[LAK on r2SCAN geometries] a-InGaZnO4 at a low density of 5.24 g/cm³, Ga atom (neighbours O at 1.84, 1.84, 1.90 and 1.92 Å; nearest metal Zn at 3.02 Å; 4.48 Å from the defect) at an O vacancy (charge +1; the missing O was bonded to 1 In and 3 Zn; nearest metals In at 1.9 Å, Zn at 2.3 Å, Zn at 2.3 Å, Zn at 2.5 Å and Ga at 3.8 Å) (remark: not checked against measurements; a learned potential made the glass; the isotropic part lacks core polarization; this form is never the stable one in HSE06): isotropic ⁶⁹Ga hyperfine coupling = 112 MHz, principal ⁶⁹Ga hyperfine value (smallest in size) = 108 MHz, principal ⁶⁹Ga hyperfine value (middle in size) = 108 MHz, principal ⁶⁹Ga hyperfine value (largest in size) = 119 MHz
[rev-vdW-DF2] Mo(HBr)(NH)Br2 adsorbed on Mo/N-terminated β-Mo2N(001) (remark: some starts fell apart, so it may be short-lived): net Bader charge on the adsorbate = -0.86 e, work function change on adsorption (one adsorbate per 1.08 nm²) = -0.39 eV, highest harmonic wavenumber of the adsorbate = 3358 cm-1
[r2SCAN] amorphous oxide of In and Ga in the atomic ratio 1:2, Ga atom (bonded to 4 O and 1 H; to 5 O without the defect; 1.91 Å from the defect) at an O vacancy holding two H (charge 0; as two H on metals; the missing O was bonded to 4 Ga; nearest metals Ga at 1.6 Å, Ga at 2.1 Å, Ga at 2.3 Å, Ga at 2.3 Å and Ga at 3.2 Å) (remark: not checked against measurements; a learned potential made the glass; with the core hole its sign may differ): initial-state Ga 1s binding-energy shift (relative to its element's mean in the defect-free film) = 0.24 eV, initial-state Ga 1s binding-energy shift (relative to the same atom without the defect) = 0.18 eV
[detailed balance with unit sticking on optB88-vdW//rev-vdW-DF2] Ta((CH3)3CN)(N(CH3)2)3 adsorbed on Al-terminated Al3Ta(110) (remark: the same calculation in rev-vdW-DF2 missed its lab check on binding energies): log10 of the desorption rate constant in s⁻¹ (200 °C) = -4.6, log10 of the desorption rate constant in s⁻¹ (300 °C) = 0.2, log10 of the desorption rate constant in s⁻¹ (400 °C) = 3.5
[r2SCAN with HSE06 band edges] C-type Y2O3, substitutional Si impurity at the O site, each chemical potential set to the energy per atom of the pure element (remark: an unsure finite-size correction; not checked against measurements): formation energy with Fermi level in mid gap = 6.41 eV, most stable charge with Fermi level in mid gap = 4 e
[optB88-vdW//rev-vdW-DF2] HI adsorbed on Si-terminated tetragonal MoSi2(112) (remark: the same calculation in rev-vdW-DF2 missed its lab check on binding energies; some starts fell apart, so it may be short-lived): harmonic free energy of adsorption at 10 Pa (200 °C) = 0.67 eV, harmonic free energy of adsorption at 10 Pa (300 °C) = 0.88 eV, harmonic free energy of adsorption at 10 Pa (400 °C) = 1.09 eV
[PBEsol] interstitial H at the coincidence interface of tetragonal MoSi2(110) with β-Si3N4(0001), interfacial solute density of one atom per 0.53 nm², 3:1 surface cells in coincidence at 29.9°, Si3N4 side strained by 3.1% and 2.8% (remark: not checked against measurements; an idealized interface, with no sites tried inside the Si3N4): segregation energy from an interstitial site in bulk MoSi2 (negative if bound) (most stable site) = -1.51 eV
[r2SCAN with HSE06 band edges] HfSiO4 (I41/amd), interstitial Al, in the growth that favours it most, with chemical potentials relative to the elements of -1.29 eV for Al (remark: a lower state may be missing; an unsure finite-size correction; not checked against measurements): formation energy with Fermi level at valence band top (charge +3) = -8.29 eV, formation energy with Fermi level in mid gap = 2.58 eV
[CCSD(T)//ωB97X-D3(BJ)] the gas-phase ion-pair formation e⁻ + GeH2(OH2) → GeH2⁻ + H2O⁺ + e⁻ (remark: not checked against measurements): thermochemical threshold energy at 0 K = 11.92 eV
[LDA] perovskite CaTiO3 with 6 Y for Ca and 6 Al for Ti in 8 formula units, one quasi-random cell, stress-free (remark: not checked against measurements; the perovskite cell's tilts and polarity may come from its cation order): energy relative to 0.25 perovskite CaTiO3 + 0.75 perovskite YAlO3 = 49.1 meV per formula unit
[DD-r2SCAN] bixbyite In2O3 (Ia-3, #206), O-site vacancy next to a substitutional N impurity at the O site, most favourable atomic arrangement for each defect charge (remark: not checked against measurements): lowest principal value of the elastic dipole (positive if it expands the crystal) (charge +1, Fermi level at the valence band top) = 2.7 eV, middle principal value of the elastic dipole (positive if it expands the crystal) (charge +1, Fermi level at the valence band top) = 4.7 eV, highest principal value of the elastic dipole (positive if it expands the crystal) (charge +1, Fermi level at the valence band top) = 7.0 eV
[r2SCAN+rVV10] hydroxyl-terminated β-Ga2O3(010), 5.8 terminal OH and 5.8 bridging OH per nm², reaction O-H* + O-Sn(NMe2)3* → (O)2Sn(NMe2)2* + HNMe2 (later ligand exchange; following O-H* + Sn(NMe2)4 → O-Sn(NMe2)3* + HNMe2; the grafted Sn is bonded to one O and one OH of the surface), surface supercell of 1.37 nm²: H-N distance at the transition state (a bond that the reaction forms) = 1.45 Å, Sn-O distance at the transition state (a bond that the reaction forms) = 2.29 Å, O-H distance at the transition state (a bond that the reaction breaks) = 1.12 Å, Sn-N distance at the transition state (a bond that the reaction breaks) = 2.17 Å, lower bound on the transition state's imaginary frequency = 400 cm-1
[transition-state theory on r2SCAN+rVV10] β-Si3N4(0001) bearing 6.0 NH2 groups and 6.0 NH groups per nm², reaction N-H* + MoF6 → N-MoF5* + HF (first ligand exchange), surface supercell of 1.50 nm² (remark: this method missed its lab check on barriers; a lower path may exist): log10 of the rate constant of crossing the barrier in s⁻¹ (from the adsorbed state, 400 °C) = 5.7
[r2SCAN (VASP)] AlSb (F-43m, #216), Al-site C at the (111) ISF, q = +1: Bader charge of C (on the site nearest the fault plane) = -1.0 e, shortest C-Sb distance (on the site nearest the fault plane) = 2.317 Å, displacement of C off its site (on the site nearest the fault plane) = 0.02 Å, Bader charge of C (far from the fault) = -1.0 e, shortest C-Sb distance (far from the fault) = 2.323 Å, displacement of C off its site (far from the fault) = 0.00 Å
[LDA] polar orthorhombic HfO2 (space group Pca2₁), in-plane cell vectors of the polar phase's (011) plane scaled by +1% biaxial strain, own orientation of lowest energy (remark: not checked against measurements): shortest edge of the pseudocubic cell = 4.978 Å, middle edge of the pseudocubic cell = 5.004 Å, longest edge of the pseudocubic cell = 5.234 Å
[PBE0-D3(BJ)/SMD//B3LYP-D4] Si–O scission by 2 HF(aq) in the Si(OH)3-OSiH3 cluster representing SiO2, associative mechanism, 3 additional explicit waters, preformed etchant complex at 1 mol/L (remark: this method missed its lab check; the change with temperature is unreliable): log10 of the Eyring rate per bond in s⁻¹ (80 °C, 1 mol/L of preassociated etchant) = 2.2
[ωB97M(2)//PBE0-D3(BJ)] gas-phase reaction AgEt → Ag + Et: bond dissociation enthalpy at 298 K = 162.5 kJ/mol
[CCSD(T)//ωB97X-D3(BJ)] gas-phase dissociative ionization e⁻ + AlEt2Cl → AlEt2 + Cl⁺ + 2 e⁻ (remark: not checked against measurements): thermochemical threshold energy at 0 K = 18.17 eV
[ωB97M-V/SMD//B3LYP-D4] wet-etch step in which HF in water breaks the Ge-O bond of the GeO2 cluster model GeF3-OGe(OH)3, associative pathway, 3 additional explicit waters, etchant concentration 1 mol/L (remark: this method missed its lab check; no saddle was found, so a constrained structure stands in for it; in ωB97M-V/SMD it lies below a neighboring minimum, so is no barrier from that side): Gibbs energy of the first transition state relative to the separated reactants (Ge-F forms and H transfer, 25 °C) = 17.5 kJ/mol
[LAK on r2SCAN geometries] bulk InP (F-43m) in which 3.12% of the indium sites are occupied by magnesium (impurity density 6.1×10²⁰ cm⁻³), periodically repeated neutral impurity, at the pure host's r2SCAN+rVV10 lattice constants, SOC not included (remark: the same calculation in HSE06 missed its lab check): rise of the absorption edge (undoped host with as many holes in rigid bands) = 0.315 eV, optical effective mass (undoped host with as many holes in rigid bands) = 0.551 m_e, unscreened plasma energy (undoped host with as many holes in rigid bands) = 1.24 eV
[r2SCAN] α-quartz SiO2 (P3221), F on O's site next to a vacancy of Si, charge -1, atom: O with 1 O at 1.48 Å and 1 Si at 1.69 Å, 1.2 Å from the defect: Bader charge of O (ground state) = -0.76 e
[ωB97M-V/C-PCM//B3LYP-D4 with no outer waters and a literature proton hydration energy] aqueous-phase ligand substitution ([Ge(OH)5]⁻ + Cl⁻ + H⁺ ⇄ [GeCl(OH)4]⁻ + H2O) (remark: not checked against measurements, and ωB97M-V/SMD's mean absolute error on binding constants is 8.1 log units): log10 of the equilibrium constant at 25 °C = 9.1
[DD-r2SCAN] ZrSiO4 (I41/amd, #141), H at an interstitial site next to a Zr-site vacancy, most favourable atomic arrangement for each defect charge (remark: not checked against measurements): transition level above valence band (-1/-3) = 2.45 eV, pressure coefficient of the transition level's height above the valence band (-1/-3) = 15 meV/GPa, pressure coefficient of the transition level's depth below the conduction band (-1/-3) = 12 meV/GPa
[RPBE//rev-vdW-DF2] dissociation of adsorbed SiF2CH3 into adsorbed SiFCH3 and F on the Co/Si-terminated CoSi(100) surface (remark: no saddle was found on the path; the top lies below the separated reactants or products): energy of the proposed path's top above the adsorbed reactant = 0.39 eV
[r2SCAN+rVV10//rev-vdW-DF2] reaction MoCp(CO)2(NO)* → MoCp(CO)(NO)* + CO* on Mo(321) precovered with 1.8 (Cp) per nm², A = 1.67 nm² (remark: the same calculation in rev-vdW-DF2 missed its lab check on clean surfaces' barriers): energy of the transition state relative to the gas-phase reactant = -5.94 eV, energy of the transition state less that on the clean surface, both relative to the gas = 0.56 eV
[r2SCAN molecular dynamics] pristine platinum (111) surface, one impact of a neutral 6.8 eV Xe atom, incident at 30° from the normal, on a line that passes 0.39 Å from Pt at the top and 0.99 Å from Pt 2.3 Å below the top, slab at 0 K, depths below the host's highest atom, negative above it (remark: one trajectory, not a mean): kinetic energy of the projectile (at 130.6 fs) = 1.49 eV, kinetic energy of the projectile (at 172.6 fs) = 2.01 eV, kinetic energy of the projectile (at 208.6 fs) = 2.05 eV, kinetic energy of the projectile (at 244.6 fs) = 2.02 eV, kinetic energy of the projectile (at 280.6 fs) = 1.99 eV
[PBEsol] Hf0.5Zr0.5O2, tetragonal, S.G. P42/nmc, polar-phase (011) in-plane lattice, ε∥ = -2%, this phase in its lowest-energy epitaxial orientation, single quasirandom Hf16Zr16O64 supercell (remark: not checked against measurements): mean optical permittivity = 5.40
[B2GP-PLYP-D3(BJ)//ωB97X-D3(BJ)] EI fragmentation PBr + e⁻ → Br⁺ + P + 2e⁻ in the gas phase (remark: not checked against measurements): thermochemical threshold energy at 0 K = 14.37 eV
[HSE06 on r2SCAN+rVV10 geometries] (10-10)-oriented 180° domain wall in LiI with the wurtzite structure, zigzag domain wall with the IDB* atomic structure (remark: not checked against measurements): wall energy = 21.1 mJ/m², barrier for the whole wall to move one step = 52.9 mJ/m²
[RPBE//rev-vdW-DF2] elementary step HCO* + * → CO* + H* on θ-CuAl2(001) with Al termination: activation barrier from the adsorbed reactant = 1.38 eV
[BEEF-vdW on rescaled rev-vdW-DF2 geometries] RuAl(100) slab with one Mo atom substituted at the Ru site 1.3 Å below its Al-terminated surface (remark: the same calculation in rev-vdW-DF2 missed its lab check on pure metals): substitution energy (Mo taken from solid Mo, Ru returned to solid Ru) = 1.79 eV, segregation energy (from the like site 4.3 Å deep, negative if this site is favored) = 0.68 eV
[PBE0-D3(BJ) on r2SCAN+rVV10 geometries] amorphous hydrogenated silicon carbide (a-SiC:H) containing 42 at.% hydrogen (Si40C44H60 model), reaction Si-C + H2 → Si-H + H-C of one molecule with one Si-C bond, lowest among the bonds of this kind examined (remark: barely checked against measurements; the glass is a bond-switching model; probably about 0.2 eV too low, to judge by coupled cluster on molecules): transition-state energy (relative to the free gas and the empty glass) = 1.79 eV